Calculated properties

LaSbO (P4/nmm, No. 129) by r²SCAN => total magnetic moment per atom 0.00 μB/atom